When the (110) facet of MgZrZn2 (space group Fm-3m, no. 225) (20.7 Å thick film) is calculated with HSEsol, the E_vac − E_F is 4.40 eV.
We ran GGA-PBEsol on the (11-20) facet of RbScGeCl6 (space group P312, no. 149) (6.7 Å thick film) and found that its CBM depth below vacuum is 3.55 eV.
We ran LDA on the (001) facet of TaIrSi (space group Pnma, no. 62) (14.5 Å thick film) and found that its DOS near E_F (about ±0.2 eV) is 0.620 states/eV per atom.
When RhIn6 (space group P4/mmm, no. 123) is calculated with r²SCAN, the DOS near E_F (about ±0.4 eV) is 0.453 states/eV per atom.
When the (110) facet of LaYRuCu (space group F-43m, no. 216) (9.8 Å thick film) is calculated with GGA-PBEsol (remark: doubtful), the DOS near E_F (about ±0.2 eV) is 0.678 states/eV per atom.
When Pt substituting for Cu (site 3 of 3) in NiCu2Zn3 (space group P-3m1) (1 in 12) is calculated with optB86b-vdW, the DOS near E_F (about ±0.4 eV) is 0.356 states/eV per atom.
When a neutral vacancy on the F sublattice in a sheet of ZrF4 (40-site supercell) is calculated with HSEsol, the valence band maximum below the vacuum level is 3.73 eV.
We ran r2SCAN+D4 on a neutral Zn vacancy (site 1 of 2) in Hg2Zn2Se3Te (space group R3m) (32-atom cell) and found that its calculated largest energy gap near the Fermi level is 0.303 eV and its calculated energy of the lowest unoccupied state relative to the highest occupied state is 0.000 eV.